DFT results

K2MgHf2Te6 (C2/m) was studied in r2SCAN+rVV10, where its mean atoms-in-molecules (AIM) charge on K equals 0.80 e, its mean atoms-in-molecules (AIM) charge on Mg equals 1.65 e, its mean atoms-in-molecules (AIM) charge on Hf equals 1.90 e and its mean atoms-in-molecules (AIM) charge on Te equals -1.18 e.
Within r²SCAN, Ti3FeC (Cmcm) is found to have a mean atoms-in-molecules (AIM) charge on Ti of 1.27 e, a mean atoms-in-molecules (AIM) charge on Fe of -1.70 e and a mean atoms-in-molecules (AIM) charge on C of -2.12 e.
Within r2SCAN+rVV10, C12H8N2O4S2 (C2/c) is found to have a calculated Eg of 2.37 eV.
LuCuOS (P4/nmm) was studied in r2SCAN shifted to the HSE06 gap, where its RI (long-wavelength limit) equals 2.52, its ε∞ equals 6.34, its index of refraction n for 589 nm light equals 2.66, its zero-frequency electronic birefringence Δn(0) equals 0.095, its birefringence at 589 nm equals 0.139 and its direct absorption edge (α = 1 μm⁻¹) equals 2.57 eV.
Hf3CoRu2 (P4/mmm) was studied in r²SCAN (remark: metallic, and in good metals electrons carry most of the heat), where its bulk modulus divided by modulus of rigidity equals 1.94, its longitudinal sound velocity equals 4.86 km/s, its transverse speed of sound equals 2.68 km/s, its average sound velocity equals 2.99 km/s, its Debye temperature (ΘD) equals 349 K and its minimum phonon thermal conductivity equals 0.88 W/(m·K).
RbNi2Te3 (P-3m1) was studied in r2SCAN+rVV10, where its 5p orbital population per Te atom (occupied states) equals 4.5 and its occupied Te 5p band centre relative to the VBM equals -3.18 eV.
LaPdAg2In4 (R-3m) was studied in r²SCAN, where its bare conduction-electron plasma energy Ep equals 4.79 eV, its unscreened plasma energy (minimum over polarisation directions) equals 3.71 eV, its energy of the lowest-lying plasmon equals 11.32 eV, its −ε1/ε2 at 633 nm equals 0.17, its opaque-surface solar absorptance α_sol equals 38 % and its fraction of daylight transmitted by a 10-nm-thick film equals 22 %.
Within r2SCAN+rVV10, BiInAl2Se6 (C2/c) is found to have a hole mass 10° off the bc-plane normal of 0.52 mₑ, a hole effective mass along the b axis of 0.99 mₑ and a mh at 10° to [001] of 1.4 mₑ.
Rb4P2Se6·4H2O (Pnnm) was studied in r²SCAN, where its hull distance equals 5 meV/atom, its cohesive energy equals 3.30 eV per atom and its crystallographic density Dx equals 3.39 g/cc.
Within r2SCAN+rVV10 shifted to the HSE06 gap, BaPaBr6 (C2/m) is found to have a RI (long-wavelength limit) of 1.76, an ε∞ of 3.11, an index of refraction n for 589 nm light of 1.79, a zero-frequency electronic birefringence Δn(0) of 0.038, a birefringence at 589 nm of 0.041 and an Abbe coefficient of 36.
Within r²SCAN, ZnSc4N3 (P6_3/mmc) is found to have a bare conduction-electron plasma energy Ep of 3.05 eV, an unscreened plasma energy (minimum over polarisation directions) of 1.25 eV, an energy of the lowest-lying plasmon of 1.92 eV, an extent of the optically clear region above the plasmon energy of 0.00 eV, a −ε1/ε2 at 633 nm of 0.07 and an opaque-surface solar absorptance α_sol of 52 %.
W2Ni3Ir4 (C2/m) was studied in r²SCAN, where its bare conduction-electron plasma energy Ep equals 3.75 eV, its unscreened plasma energy (minimum over polarisation directions) equals 3.54 eV, its opaque-surface solar absorptance α_sol equals 36 %, its fraction of daylight transmitted by a 10-nm-thick film equals 13 %, its hyperbolic window width equals 0.00 eV and its absorptive part ε2 of the interband dielectric function averaged from 800 to 2500 nm equals 56.